Calculated properties

HSE06 predicts that aluminium oxyhydroxide (AlO(OH)) (#4) has a computed minimum direct band gap of 6.39 eV.

r²SCAN+U predicts that Cs2MnSnCl6 (#225) has a computed minimum direct band gap of 3.00 eV.

r²SCAN predicts that BAsO3 (#43) has a computed minimum direct band gap of 4.55 eV.

HSE06 predicts that Au2As2O7 (#44) has a computed minimum direct band gap of 2.26 eV.